## hexagonal Sc₄SbGaN₂ (space group P6̄m2)
DFT (PBEsol) results
DOS near E_F (about ±0.2 eV): 0.450 states/eV per atom
G_Hill: 74.66 GPa
VRH Young's modulus: 185.1 GPa
stiffness matrix element C11: 219.9 GPa
stiffness matrix element C12: 72.53 GPa
stiffness matrix element C13: 64.19 GPa

## HfTiSi (space group P4/nmm)
HISS results
DOS near E_F (about ±0.2 eV): 0.581 states/eV per atom
G_Hill: 82.98 GPa
VRH Young's modulus: 210.9 GPa
stiffness matrix element C11: 218.9 GPa
stiffness matrix element C12: 115.3 GPa
stiffness matrix element C13: 98.47 GPa

## tetragonal MgNb₂Si₂ (magnesium niobium silicide) (space group P4/mbm)
r2SCAN meta-GGA results
phonon-induced electrical resistivity parallel to the basal plane at 300 K: 54.02 μΩ-cm
c-axis resistivity due to electron-phonon scattering at 300 K: 17.16 μΩ-cm
total EPC strength λ: 0.374
electron mean free path (EMFP) at 300 K: 5.897 nm

## tetragonal ZnIn₂GeN₄ (space group I4̄2m)
r2SCAN meta-GGA results
crystallographic density D_x: 6.570 g/cm3
average nearest-neighbor distance: 1.970 Å
cell length a: 4.774 Å
unit-cell parameter c: 9.396 Å
average Zn-site bond length (4 nearest neighbors): 2.087 Å

## ScAgO2 (space group P63/mmc), at 4 GPa
r2SCAN meta-GGA results
cell length a: 3.175 Å
unit-cell parameter c: 12.35 Å
crystallographic density D_x: 5.693 g/cm3
average nearest-neighbor distance: 2.068 Å
shortest bond length from Ag to its first coordination sphere: 2.056 Å
longest Ag–X distance (X = first-shell neighbor): 2.056 Å

## hexagonal Sc₆CuP₂ (scandium copper phosphide) (space group P6̄2m)
DFT-LDA results
remark: doubtful
V/N: 17.8 Å³/atom

## cubic RbBaP (rubidium barium phosphide) (space group F4̄3m)
DFT (PBEsol) results
CBM effective mass: 0.25 m_e

## orthorhombic Zn₃Cu intermetallic (space group Pmmm)
HSE06 hybrid DFT results
remark: doubtful: it relaxed to a cell whose proportions differ from the given one's by over 8%
calculated band gap: 0.00 eV

## tetragonal CaYIr₂ intermetallic (space group P4/mmm)
BLYP results
DOS near E_F (about ±0.2 eV): 0.517 states/eV per atom

## rhombohedral KLu₂FeS₆ (potassium lutetium iron sulfide) (space group R3̄)
r2SCAN meta-GGA results
minimum optical phonon frequency ω_min at the Γ point (imaginary modes negative): 26.67 cm-1

## orthorhombic Mn₂Co₃Al intermetallic (space group Cmmm), +0.75% isotropic strain within the (100) plane
DFT (PBEsol) results
minimum optical phonon frequency ω_min at the Γ point (imaginary modes negative): 146.8 cm-1

## Sr2CdB2O6 (space group C2/m)
DFT (PBEsol) results
static dielectric constant ε_0: 13.0